Simulation summary

Crystal, Symmetry, Method, Theoretical band gap E_g [eV]
LuZnGa₅, P4/mmm, HISS, 0.00